First-principles data

SrRh2O4 (I41)
functional: r2SCAN
dNN(Rh–O): 1.92 Å
dNN(Sr–O): 2.47 Å

Al₉Au₄La₁₁ (No. 65)
functional: r2SCAN
DOS at EF with SOC: 0.56 per eV per atom

SnGaSr (No. 187)
functional: r2SCAN
Re εr at 633 nm wavelength: 9.7
imaginary part of the relative permittivity at 633 nm: 11

NpEuBa₂O₆ (No. 2)
functional: r2SCAN+U
number of 6d electrons per neptunium atom in filled states: 1.6
barycentre of the filled part of the Np 6d band referenced to the Fermi energy: -4.96 eV
number of 5f electrons per neptunium atom in filled states: 3.6
barycentre of the filled part of the Np 5f band referenced to the Fermi energy: -3.09 eV
number of 2p electrons per oxygen atom in filled states: 4.8
barycentre of the filled part of the O 2p band referenced to the Fermi energy: -3.93 eV

Pt₂Sr₃Ge₂ (No. 71)
functional: r2SCAN
DOS(EF): 0.66 per eV per atom

InFe₂Th₂ (No. 65)
functional: r2SCAN
number of 6d electrons per thorium atom in filled states: 3.0
barycentre of the filled part of the Th 6d band referenced to the Fermi energy: -2.12 eV
number of 5f electrons per thorium atom in filled states: 0.5
barycentre of the filled part of the Th 5f band referenced to the Fermi energy: -1.37 eV
number of 3d electrons per iron atom in filled states: 6.7
barycentre of the filled part of the Fe 3d band referenced to the Fermi energy: -2.44 eV

CrNa₂H₅ (No. 62)
functional: r2SCAN
Neel temperature: 55 K
mean-field ordering temperature: 220 K
Curie–Weiss temperature: -219 K
magnon bandwidth W: 38 meV
maximum spin wave speed c_max: 14 km/s

Mo2Si4O7(PO4)4 (P-1)
functional: r2SCAN+U
mean atoms-in-molecules (AIM) charge on Mo: 2.73 e
mean atoms-in-molecules (AIM) charge on Si: 3.38 e
mean atoms-in-molecules (AIM) charge on P: 3.92 e
mean atoms-in-molecules (AIM) charge on O: -1.51 e

Cu₄MgAs₂ (No. 136)
functional: r2SCAN
CIE L*: 79
CIELAB a*: -7
b* (CIELAB color): 0.00
CIELAB chroma C*: 7

AlPtLa (No. 62)
functional: r2SCAN
number of 5d electrons per lanthanum atom in filled states: 2.2
barycentre of the filled part of the La 5d band referenced to the Fermi energy: -2.80 eV
number of 4f electrons per lanthanum atom in filled states: 0.2
barycentre of the filled part of the La 4f band referenced to the Fermi energy: -2.30 eV
number of 5d electrons per platinum atom in filled states: 8.9
barycentre of the filled part of the Pt 5d band referenced to the Fermi energy: -3.85 eV

In₂Se₅ (No. 9)
functional: r2SCAN+rVV10
C44: 7.3 GPa
C55: 6.9 GPa
C66: 10.5 GPa
C15: 0.4 GPa
C25: 1.4 GPa
C35: 2.3 GPa

arsenic nitride (No. 12)
functional: r2SCAN+rVV10
volume per atom: 23.2 Å³/atom

V₂PaLi₃S₆ (No. 12)
functional: r2SCAN
mean local plus induced spin moment per V atom: 2.83 Bohr magnetons

Ti₂MnSbO₈ (No. 65)
functional: r2SCAN+U
dNN(Ti–O): 1.88 Å
dNN(Mn–O): 1.95 Å
dNN(Sb–O): 1.97 Å

Ga₁₂RuY₄ (No. 229)
functional: r2SCAN
bulk modulus: 89 GPa

PtMnSbO₆ (No. 15)
functional: HSE06
maximum absolute site-projected moment within Mn spheres: 3.45 Bohr magnetons